rhombohedral lanthanum aluminate in No. 167, V_Al defect by HSE -> (0/−3) level relative to the valence band maximum 1.10 eV, (0/−3) level's depth below the conduction band minimum 4.36 eV
In2AsP in No. 115, V_P defect by HSE (remark: further charges may be stable) -> (+3/+1) level relative to the valence band maximum 0.14 eV, (+3/+1) level's depth below the conduction band minimum 0.75 eV, (+1/−1) level relative to the valence band maximum 0.83 eV, (+1/−1) level's depth below the conduction band minimum 0.05 eV